Calculated properties

fcc Cu Σ5(310)[001] symmetric tilt grain boundary with substitutional Ru, 1 Ru atom per 0.20 nm² of GB, loaded normal to the GB at 0 K, lateral dimensions fixed, 40-site bicrystal, minimum width 3.6 Å, GB spacing 12 Å, strain relative to the clean bicrystal length, tension positive by PBEsol -> normal stress (at 0% strain) 1.3 GPa, normal stress (at 3% strain) 7.0 GPa, normal stress (at 6% strain) 11.6 GPa, normal stress (at 9% strain) 15.3 GPa, normal stress (at 12% strain) 18.1 GPa, normal stress (at 15% strain) 20.3 GPa